formula; case; method; remark; Et − Ev (+4/-2), a-InGaZnO4 [eV]
C on O's site near the interface of amorphous SiO2 on amorphous InGaZnO4 (model 2); 4.0 Å into the amorphous InGaZnO4 from interface 1; HISS; "one site in one model; the glass itself may hold the carrier; includes a wider rearrangement of the stack; an unsure charge correction; the same calculation in HSE06 missed its lab check"; 3.21